Calculated properties

Q: What does DFT (PBE) give for Sn3Ge3N8 in P-6 (+1% (0001) biaxial strain)?
A: The E(ε) − E(0) is 1.995 meV per atom and the mean in-plane normal stress in the tension-positive convention is 2.378 GPa.

Q: What does DFT-LDA give for Mo2Ti2Si3Ge in Pm?
A: The DOS near EF (about ±0.2 eV) is 0.489 states/eV per atom.

Task: estimate the DFT (PBEsol) result for MnCo in Pm-3m (+1.5% (111) biaxial strain).
Answer: theoretical E_gap 0.00 eV

Q: What does DFT (PBEsol) give for PbZnTe2 in R3m?
A: The average electron effective mass is 0.38 m_0.

Q: What does DFT (PBE) give for CoNiGeSi in P2_1?
A: The minimum distance from Co to its nearest neighbors is 2.312 Å and the maximum first-shell bond length around cobalt is 2.887 Å.

Task: estimate the DFT (PBE) result for CuAu in P4/mmm (cell parameters taken from CuIn).
Answer: DOS near EF (about ±0.2 eV) 0.343 states/eV per atom

Task: estimate the r2SCAN meta-GGA result for TaNbV2N4 in Pmm2 (+3% (001) biaxial strain).
Answer: DOS near EF (about ±0.2 eV) 0.079 states/eV per atom

Q: What does DFT (PBE) give for B2NP in P3m1?
A: The lowest optical phonon frequency at Γ (imaginary shown as negative) is 274.6 cm^-1.

Q: What does SCAN give for Li2NbBiO6 in R-3 (+1.5% (0001) biaxial strain)?
A: The average electron effective mass is 0.65 m_0.

Q: What does DFT (PBE) give for PdMg2 in Fm-3m?
A: The theoretical E_gap is 0.00 eV.

Q: What does revPBE give for TiO2 in P3_121 (cell parameters taken from SnO2)?
A: The theoretical minimum direct band gap is 3.562 eV.
Experiment gives unstrained TiO2 (anatase, I41/amd) a smallest direct gap of 3.5 eV.

Task: estimate the r2SCAN meta-GGA result for BiPSe4 in Cmcm.
Answer: average electron effective mass 0.72 m_0